Calculated properties

[r²SCAN] In3AlN3Sb (Pm, No. 6): calculated density = 5.764 g/cm^3, mean nearest-neighbour distance = 2.110 Å, cell length a = 5.473 Å, cell length b = 3.427 Å, c lattice constant = 8.221 Å, cell angle beta (conventional cell) = 90.63 deg
[revM06] C2H4Sb4 (Cc, No. 9), at a pressure of 4.5 GPa: calculated bandgap energy = 1.43 eV
[rVV10] P4SO6 (P21/c, No. 14), at a pressure of 3 GPa: volume per atom = 14.1 Å³ per atom
[GGA-PBEsol] Hf2CN (C2/m, No. 12): volume per atom = 11.8 Å³ per atom